{"compound": "CaHfBi2", "space_group": "R-3m", "method": "r²SCAN+rVV10", "EFG Vzz (Ca) [×10²¹ V/m²]": 0.21, "asymmetry parameter of the electric field gradient at Ca": 0.00, "magnitude of e²qQ/h at the Ca site [MHz]": 0.206, "highest Ca NQR frequency [MHz]": 0.044, "EFG Vzz (Hf) [×10²¹ V/m²]": -6.51, "asymmetry parameter of the electric field gradient at Hf": 0.00}
{"compound": "Cu2Zn6Al", "space_group": "C2/m", "method": "r²SCAN", "minimum Cu–Al interatomic distance [Å]": 2.49, "minimum Cu–Zn interatomic distance [Å]": 2.56, "Zn–Zn nearest-neighbor distance [Å]": 2.56}
{"compound": "YRu2", "space_group": "Fd-3m", "method": "r²SCAN", "EFG Vzz (Y) [×10²¹ V/m²]": 0.00, "EFG Vzz (Ru) [×10²¹ V/m²]": -1.99, "asymmetry parameter of the electric field gradient at Ru": 0.00, "magnitude of e²qQ/h at the Ru site [MHz]": 22.1, "highest Ru NQR frequency [MHz]": 6.64}
{"compound": "Ba2AgSn3", "space_group": "Fmmm", "method": "r²SCAN", "mean Bader atomic volume of barium [Å³]": 30.5, "mean Bader atomic volume of silver [Å³]": 29.9, "mean Bader atomic volume of tin [Å³]": 37.9}
{"compound": "Ti8ON7", "space_group": "Fm-3m", "method": "r²SCAN", "interband ε2 averaged over 800–2500 nm": 53}
{"compound": "Hf2Fe2Ge2C", "space_group": "C2/m", "method": "r²SCAN with spin–orbit coupling", "magnetocrystalline anisotropy K [MJ/m³]": 1.16, "magnetocrystalline anisotropy (MCA) [meV per magnetic atom]": 0.37}
{"compound": "CaNbGe3", "space_group": "P63/mmc", "method": "r²SCAN", "Nb 4d orbital occupancy per atom": 4.4, "occupied Nb 4d band centre relative to EF [eV]": -2.51, "Ge 4s orbital occupancy per atom": 1.4, "occupied Ge 4s band centre relative to EF [eV]": -8.81, "Ge 4p orbital occupancy per atom": 3.0, "occupied Ge 4p band centre relative to EF [eV]": -3.01}
{"compound": "YHfRhIr", "space_group": "F-43m", "method": "r²SCAN", "ħω_p [eV]": 5.84, "root mean square (RMS) electron velocity on the Fermi surface [×10⁵ m/s]": 6.28, "λ × ρ0 [×10⁻¹⁶ Ω m²]": 9.77}
{"compound": "RhPtAuIn", "space_group": "F-43m", "method": "r²SCAN", "Rh 4d orbital occupancy per atom": 8.5, "occupied Rh 4d band centre relative to EF [eV]": -1.79, "Pt 5d orbital occupancy per atom": 9.1, "occupied Pt 5d band centre relative to EF [eV]": -3.05, "Au 5d orbital occupancy per atom": 9.6, "occupied Au 5d band centre relative to EF [eV]": -4.38}
{"compound": "Ba4NiFe3O12", "space_group": "R-3m", "method": "r²SCAN+U", "ρλ product along the least favorable axis [×10⁻¹⁶ Ω m²]": 142, "transport spin polarisation [%]": 100}
{"compound": "SrY2In3", "space_group": "P4/mmm", "method": "r²SCAN", "atomic volume [Å^3/atom]": 28.6}
{"compound": "LiAg3Np2S6", "space_group": "C2/m", "method": "r²SCAN", "Ag 4d orbital occupancy per atom": 9.8, "VBM-referenced center of mass of the occupied Ag 4d partial DOS [eV]": -3.29, "Np 6d orbital occupancy per atom": 2.3, "Np 5f orbital occupancy per atom": 4.0, "VBM-referenced center of mass of the occupied Np 5f partial DOS [eV]": -1.11, "S 3p orbital occupancy per atom": 4.7}